Computed values

Q: What does r²SCAN+rVV10 give for Cu(110) [Fm-3m] grown on MoTe2(001) [P21/m]?
A: The ideal work of separation is 1.23 J/m^2, the shortest nearest-neighbor distance across the interface is 2.56 Å and the work function difference (Cu minus MoTe2) is -0.21 eV.